{"compound": "ordered Hf0.5Zr0.5O2", "space_group": "P21", "system": "F_i, atomically ordered alloy", "method": "r²SCAN", "remark": "the guest may have taken a host atom's site; this charge state isn't settled", "Bader charge of the F atom (defect charge +3) [e]": -0.81}